Calculated properties

Formula	Space group	System	Theory	Remark	Result
unsaturated bond on a Ga atom bonded to three N atoms, close to the interface of SiO2 on the polar faces of GaN	-	0.7 Å into the GaN from interface 1, the Ga face, (0001), of GaN against SiO2, total charge 0, reaction: among the atoms of Ga-H + H2O, a step that breaks Ga-H and O-H and forms Ga-O, Ga-H and H-H	r2SCAN+rVV10	one path at one site in one model; a more direct path may be much lower; not checked against measurements	E(TS) w.r.t. isolated passivated site (q = 0) + gas-phase H2O -0.73 eV
cerium-doped HfO2 in the polar Pca2_1 phase, Ce on 12.5% of cation sites	-	epitaxially strained to the (001) plane of the polar phase at -2% biaxial strain, in its own lowest-energy orientation, single Hf28Ce4O64 SQS	r2SCAN+rVV10	not checked against measurements	shortest pseudocubic lattice parameter 4.971 Å; intermediate pseudocubic lattice parameter 5.167 Å; largest pseudocubic lattice parameter 5.296 Å
gas-phase loss of neutral oxolane from NbCl5(thf) on electron-impact ionization, giving NbCl5⁺ and 2 outgoing electrons	-	thf: tetrahydrofuran	B2GP-PLYP-D3(BJ)//ωB97X-D3(BJ)	not checked against measurements	E_th (thermochemical, 0 K) 11.23 eV
CH3C(CH3)NCCHN* on Co/Si-terminated CoSi2(110)	-	-	r2SCAN+rVV10//rev-vdW-DF2	the same calculation in rev-vdW-DF2 missed its lab check	ΔE_f (vs. CH4(g), NH3(g), H2(g)) 5.45 eV
aqueous oxidation of the Si-Sb bond of SiH2(OH)-SbH2 (a cluster model of antimony-doped silicon) by H2O2 with NH3	-	1 mol dm⁻³ preassociated etchant, 3 further water molecules treated explicitly, oxidation in more than one elementary step	LC-ωPBE-D3(BJ)/SMD//B3LYP-D4	this method missed its lab check	G(reactant complex) − G(separated reactants) at 25 °C 19.1 kJ/mol; ΔG‡(TS1) vs. separated reactants (Si–O formation, 25 °C) 50.5 kJ/mol; Gibbs free energy at 25 °C of adduct intermediate Int1 referenced to the infinitely separated reactants 36.0 kJ/mol; G(INT2) − G(separated reactants) at 25 °C (bond broken, new group on the center) 20.6 kJ/mol; Gibbs energy of the third transition state relative to the separated reactants (Sb-O forms, O-O breaks and H transfer, 25 °C) 42.7 kJ/mol; Gibbs energy ΔG of the post-reactive complex relative to the reactants at infinite separation (25 °C) -410.8 kJ/mol
In-Ga-Zn oxide (amorphous, 3:1:1 metal atomic ratio)	-	O atom (of a hydroxyl; neighbours Ga at 1.90 Å (which has 4 O), In at 2.25 Å (6 O); H at 0.979 Å; 0.98 Å from the defect) at interstitial H (charge -1; as a hydroxyl; nearest metals Ga at 2.5 Å, In at 2.6 Å, In at 2.6 Å, Ga at 2.6 Å and In at 3.1 Å)	DFT (r2SCAN)	not checked against measurements; a learned potential made the glass; metals trap two of the electrons, and in HSE06 such forms are almost never as stable as charge +1; without the cell's charged background, about 0.2 eV higher per unit of positive charge; with the core hole its sign may differ	initial-state O 1s core-level binding energy shift relative to the O average in the defect-free film 1.48 eV; defect-induced initial-state shift in the O 1s binding energy of the same atom 1.14 eV
lone Cu adatom on 3% biaxially compressed Pt(111)	-	-	transition-state theory on PBEsol with r2SCAN+rVV10's prefactor	not checked against measurements; only a scale, as the barrier is under 3 kT	k_hop per path along the easiest direction (T = 400 °C) 1.5e+11 s⁻¹
homogeneous gas-phase protolytic reaction between Ta(OH)F4 and H2O producing Ta(OH)2F3 and HF	-	-	PBE0-D3(BJ)//ωB97X-D3(BJ)	the same calculation in ωB97M-V missed its lab check on transition metals' reaction enthalpies	298 K reaction enthalpy 29.9 kJ/mol
Sc diffusion along the Σ11 (113)[1-10] symmetric tilt grain boundary in fcc Rh	-	-	DFT-PBEsol	the same calculation in r2SCAN missed its lab check	diffusion barrier of the Sc_RhV_Rh pair along [1-10] 1.75 eV; diffusion barrier of the Sc_RhV_Rh pair along [33-2] 2.55 eV
gaseous Te(OH)2	-	name: dihydroxotellurium	G0W0@ωB97X-D3(BJ)//ωB97X-D3(BJ)	-	ionisation energy of occupied level 1, counted from the highest, degenerate levels grouped 8.4 eV
ZrO2 (polar orthorhombic, No. 29) doped with Sc and W on 12.5% and 6.25% of the cation sites respectively	-	zero stress, single Zr26Sc4W2O64 SQS, homogeneous polarization switching via the tetragonal phase	r2SCAN+rVV10	-	transition-state volume per cation 34.00 Å3; calculated band gap (at the transition state) 2.95 eV
Pca2₁ ZrO2	-	(011) film, +2% biaxial strain, homogeneous switching via the tetragonal phase	r2SCAN+rVV10	this method missed its lab check; real films switch at far lower fields	intrinsic coercive field from the maximum slope of the switching path, forward 10.1 MV/cm; E_c,int from the path's maximum slope, backward direction 10.2 MV/cm
In-Ga-Zn oxide (amorphous, 5:1:3 metal atomic ratio)	-	Zn atom (bonded to 4 O; 2.27 Å from the defect) at an O vacancy holding two H (charge +2; as one H on metal and a hydroxyl; the missing O was bonded to 2 In, 1 Ga and 1 Zn; nearest metals In at 2.2 Å, Zn at 2.2 Å, In at 2.3 Å, Ga at 2.3 Å and In at 3.4 Å)	HSE06 on r2SCAN geometries	such values missed their lab check; a learned potential made the glass	QCC C_Q for Zn-67 -23.0 MHz
cubic Sc2O3	Ia-3	interstitial P, in the lowest form on its migration path	DFT (r2SCAN)	a rival form or path lies close; not checked against measurements	lowest principal elastic dipole moment at charge -1 and E_F = E_v (positive sign: defect expands the lattice) 8.2 eV; median eigenvalue of P_ij for q = -1 and E_F = E_v (positive = lattice expansion) 19.0 eV; largest principal elastic dipole component, q = -1, Fermi level referenced to and set at the VBM (positive sign for lattice dilation) 33.6 eV
α-cristobalite SiO2(101) surface with 4.9 single silanol groups per nm²	-	band of the Hf-C stretch of CH bonded to two C and Hf (mixed with the skeletal bend at CH bonded to two C and Hf; 2 modes per cell) at the reacting site after the step O-H* + HfCp2Me2 → O-Hf(C5H5)2Me* + CH4, 1.6 nm² per periodic cell	rev-vdW-DF2	not checked against measurements; the product may have lower forms; less sure, as it couples to atoms that were held	infrared intensity I_⊥ (per cell, field perpendicular to the surface plane) 1.7 km/mol
orthorhombic Si2CN4	#41	Co_i center	DFT (r2SCAN)	this charge state isn't settled	r_min(Co–C), charge state q = -1 1.85 Å